Simulation summary

rhombohedral C3SiTi8 [R-3m], Ta on the Ti site (Ta(Ti)) (3-fold site), 1 of 16 replaced; r2SCAN; substitution energy: 0.39 eV
orthorhombic lithium manganese bromide Li2MnBr4 [Cmmm], Cd on the Li site (Cd(Li)), 1 of 8 replaced; r2SCAN+rVV10 (remark: doubtful); substitution energy: 3.44 eV
cubic Mg2ZrRh intermetallic [F-43m], In on the Mg site (In(Mg)) (next to 4 Mg and 4 Zr), 1 of 16 replaced; PBEsol; substitution energy: -0.62 eV
rhombohedral AsGa7P6 [R3], Sn on the Ga site (Sn(Ga)) (site 3 of 3), 1 of 14 replaced; r2SCAN; substitution energy: 2.17 eV
tetragonal platinum tin antimonide Pt5SnSb [P4/mmm], Pb on the Sb site (Pb(Sb)), 1 of 4 replaced; r2SCAN-L; substitution energy: 0.66 eV
hexagonal In2SeTe [P-6m2], Zn on the In site (Zn(In)) (next to 1 In and 3 Te), 1 of 16 replaced; r2SCAN+D3(BJ); substitution energy: 0.67 eV
tetragonal molybdenum boride Mo3B2 [P4/mbm], Ga on the Mo site (Ga(Mo)) (6-fold site), 1 of 18 replaced; PBEsol; substitution energy: 2.15 eV
Be4FeSi [F-43m], Mn substituting for Fe, 1 in 8; PBEsol; substitution energy: 0.57 eV
Hf2ZrSnSe8 [P3m1], Al substituting for Sn, 1 in 4; r2SCAN+D3(BJ); substitution energy: -0.39 eV
Ni6In2SnSb [P2], Al substituting for In (site 2 of 2), 1 in 6; r2SCAN+rVV10+SOC (remark: doubtful: it includes the strain energy of another functional's geometry); substitution energy: -0.29 eV
orthorhombic GaIn5P5Sb [Pmm2], Se on the P site (Se(P)) (site 3 of 5), 1 of 20 replaced; PBEsol; substitution energy: 0.04 eV
hexagonal GaAl5 intermetallic [P-6m2], Cu on the Ga site (Cu(Ga)), 1 of 4 replaced; r2SCAN+D3(BJ); substitution energy: -0.07 eV
K2CaCdSb2 [P-4m2], Zn substituting for Cd, 1 in 4; vdW-DF-cx (remark: doubtful: it includes the strain energy of another functional's geometry); substitution energy: 0.45 eV
Ir2Si [Pnma], Pt substituting for Ir (site 1 of 2), 1 in 16; PBEsol; substitution energy: -0.01 eV
hexagonal Ca2PdAl3 intermetallic [P6_3/mmc], Na on the Ca site (Na(Ca)), 1 of 12 replaced; LDA (remark: doubtful: it includes the strain energy of another functional's geometry); substitution energy: 0.99 eV
tetragonal PtNiCu2 intermetallic [I4/mmm], Pd on the Ni site (Pd(Ni)), 1 of 8 replaced; PBEsol; substitution energy: -0.09 eV
UAl3 [Pm-3m], In substituting for Al, 1 in 24; MACE-MPA-0 (machine-learned potential) (remark: not the ground state); substitution energy: 0.52 eV
tetragonal Y3Pd2Zn intermetallic [P4/mmm], Li on the Pd site (Li(Pd)), 1 of 8 replaced; HSE06 (remark: doubtful: it includes the strain energy of another functional's geometry); substitution energy: 1.99 eV
gamma-gallium selenide [R3m], Ti on the Se site (Ti(Se)) (site 1 of 2), 1 of 14 replaced; LDA (remark: doubtful: it includes the strain energy of another functional's geometry); substitution energy: 3.29 eV
monoclinic magnesium zinc oxide Mg3ZnO4 [C2/c], Na on the Mg site (Na(Mg)) (site 2 of 2), 1 of 12 replaced; r2SCAN; substitution energy: 4.31 eV
orthorhombic SrMgInAl2 intermetallic [Imm2], Ba on the Sr site (Ba(Sr)), 1 of 9 replaced; PET-OMAD-S (machine-learned potential); substitution energy: -0.03 eV
tetragonal V3Mo5 intermetallic [P4/mmm], W on the vanadium site (W(V)) (site 1 of 2), 1 of 12 replaced; PBEsol; substitution energy: 0.22 eV
triclinic MgHfZn11 intermetallic [P-1], Al on the Zn site (Al(Zn)) (next to 10 Zn), 1 of 22 replaced; r2SCAN; substitution energy: 0.15 eV
La2SiO5 [P21/c], Sc substituting for La (8-fold site), 1 in 8; PBEsol; substitution energy: 1.35 eV